DFT results

formula & space group & system & method & result \\
\hline
CoNiCu & P4/nmm & (100) surface, 6.2 Å film & LDA & average DOS within approximately ±0.2 eV of the Fermi level 0.927 states/eV per atom; spin polarization near EF -59.54 %; largest local magnetic moment (spin contribution) 1.845 μ_B \\
NaGeSbTe3 & Cm & - & HSE06 & computed bandgap 1.11 eV \\